Computed values

* La$_8$O$_8$Te$_3$Se (P4/mmm): r2SCAN ΔE$_{hull}$ 4 meV atom⁻¹, cohesive energy 6.50 eV/atom, density ρ 6.41 g/cm³, energy of formation including the spin-orbit interaction -3.320 eV/atom
* chalcopyrite lithium gallium ditelluride: r²SCAN+rVV10 4s-projected electron count per Ga site in the occupied bands 1.1, occupied Ga 4s band centre relative to the VBM -6.76 eV, 4p-projected electron count per Ga site in the occupied bands 1.9, 5s-projected electron count per Te site in the occupied bands 1.7, occupied Te 5s band centre relative to the VBM -10.61 eV, 5p-projected electron count per Te site in the occupied bands 4.5
* PtIrO4 (Cmmm): r2SCAN resistivity–mean free path product along the worst axis 64.6 ×10⁻¹⁶ Ω m²
* CuNbHf$_2$ (P4/mmm): r2SCAN V/N 18.3 Å³/atom
* MgZr4Pd5 (P4/mmm): r2SCAN bare conduction-electron plasma energy E$_p$ 5.23 eV, minimum unscreened plasma energy over polarizations 4.37 eV, lowest bulk plasmon energy 11.46 eV, plasmonic figure of merit −ε′/ε″ at 633 nm 0.96, solar absorptivity of the opaque material 34 %, visible light transmittance of a 10 nm film 48 %
* Ca2Ni3AuGe4 (P-4m2): r2SCAN absorption cross section per unit volume of a small sphere in water from 400 to 700 nm 28 μm²/μm³, absorption cross section per unit volume of a small sphere in water from 700 to 1350 nm 5.3 μm²/μm³
* PaK$_7$P$_4$ (Pmn2$_1$): r²SCAN+rVV10 average QTAIM atomic volume of K 23.5 Å^3, average QTAIM atomic volume of Pa 24.9 Å^3, average QTAIM atomic volume of P 47.5 Å^3
* Sr2CmNbO6 (P21/c): r²SCAN shifted to the HSE06 gap refractive index at 589 nm nearly normal to the ab plane 2.10, RI at 589 nm (vibration direction 4° from a) 2.11, index of refraction along b at a wavelength of 589 nm 2.11
* IrZnGe (P4/nmm): r2SCAN magnitude of the Ge quadrupole coupling constant 51.2 MHz, maximum germanium nuclear quadrupole resonance (NQR) frequency 8.54 MHz
* Zn$_2$Pd$_2$Ti$_3$ (R$\bar{3}$m): r2SCAN net spin moment 0.00 Bohr magnetons per atom
* La3GaO (Pm-3m): r²SCAN+rVV10 V/N 24.8 Å³/atom
* NaCeO2 (I41/amd): r²SCAN+U shifted to the HSE06 gap real part of the refractive index at 589 nm with the electric field perpendicular to c 1.89, index of refraction for c-polarized light (589 nm) 1.94